First-principles data

| crystal | symmetry | case | theory | result |
|---|---|---|---|---|
| La2Rh3Si5 | Ibam, #72 | r2SCAN structure, axes c < a < b | HSE06 hybrid DFT | ballistic conductance per area (across the (001) plane) 0.354 ×10¹⁵ S/m²; ballistic conductance per area (across the (100) plane) 0.238 ×10¹⁵ S/m²; ballistic conductance per area (across the (010) plane) 0.285 ×10¹⁵ S/m²; ballistic conductance per area (across the (110) plane) 0.271 ×10¹⁵ S/m²; ballistic conductance per area (across the (101) plane) 0.329 ×10¹⁵ S/m²; ballistic conductance per area (across the (011) plane) 0.342 ×10¹⁵ S/m² |
| ScNi2In | Fm-3m | r2SCAN structure | HSE06 hybrid DFT | ballistic conductance per area (across the (001) plane) 0.759 ×10¹⁵ S/m²; ballistic conductance per area (across the (110) plane) 0.829 ×10¹⁵ S/m²; ballistic conductance per area (across the (111) plane) 0.884 ×10¹⁵ S/m² |
| W5Si3 | I4/mcm, #140 | r2SCAN structure | DFT (PBEsol) | ballistic conductance per area (across the (001) plane) 0.441 ×10¹⁵ S/m²; ballistic conductance per area (across the (100) plane) 0.507 ×10¹⁵ S/m²; ballistic conductance per area (across the (110) plane) 0.486 ×10¹⁵ S/m²; ballistic conductance per area (across the (101) plane) 0.468 ×10¹⁵ S/m²; ballistic conductance per area (across the (111) plane) 0.476 ×10¹⁵ S/m² |
| Li2La2Si3 | Cmcm | r2SCAN structure, axes a < c < b | HSE06 hybrid DFT | ballistic conductance per area (across the (111) plane) 0.101 ×10¹⁵ S/m² |
| La3Sn4 | Cmcm, #63 | r2SCAN structure, axes a < b < c | r2SCAN + SOC | ballistic conductance per area (across the (111) plane) 0.204 ×10¹⁵ S/m² |
| Mg2TiIr5B2 | P4/mbm | r2SCAN structure | r2SCAN + SOC | ballistic conductance per area (across the (001) plane) 0.406 ×10¹⁵ S/m²; ballistic conductance per area (across the (100) plane) 0.206 ×10¹⁵ S/m²; ballistic conductance per area (across the (110) plane) 0.197 ×10¹⁵ S/m²; ballistic conductance per area (across the (101) plane) 0.389 ×10¹⁵ S/m²; ballistic conductance per area (across the (111) plane) 0.376 ×10¹⁵ S/m² |
| CaAuIn | Pnma, #62 | r2SCAN structure, axes b < a < c | r2SCAN + SOC | ballistic conductance per area (across the (001) plane) 0.319 ×10¹⁵ S/m²; ballistic conductance per area (across the (100) plane) 0.238 ×10¹⁵ S/m²; ballistic conductance per area (across the (010) plane) 0.381 ×10¹⁵ S/m²; ballistic conductance per area (across the (110) plane) 0.352 ×10¹⁵ S/m²; ballistic conductance per area (across the (101) plane) 0.295 ×10¹⁵ S/m²; ballistic conductance per area (across the (011) plane) 0.377 ×10¹⁵ S/m² |
| B2 RuAl | - | r2SCAN structure | r2SCAN + SOC | ballistic conductance per area (across the (001) plane) 1.25 ×10¹⁵ S/m²; ballistic conductance per area (across the (110) plane) 1.33 ×10¹⁵ S/m²; ballistic conductance per area (across the (111) plane) 1.35 ×10¹⁵ S/m² |